Al2LuLaO6 (I-42m), +1% uniaxial deformation along [110] | PBEsol (remark: doubtful) | hole mass (harmonic mean over directions) 1.070 m_e